DFT results

monoclinic ZrTi3Pd4In2Sb2 (C2, #5) | HSE06 | orientationally averaged effective hole mass (harmonic average) 0.767 mₑ
orthorhombic Ra2ZnBi2 (Ibam, #72) | PBEsol (remark: doubtful: the gap is so narrow that the bands may be inverted) | orientationally averaged effective hole mass (harmonic average) 0.327 mₑ
orthorhombic Bi2OSF2 (Pmc2_1, #26) | PBEsol | orientationally averaged effective hole mass (harmonic average) 1.240 mₑ
rhombohedral CuSiAsS (R3m, #160) | r²SCAN+SOC | orientationally averaged effective hole mass (harmonic average) 0.384 mₑ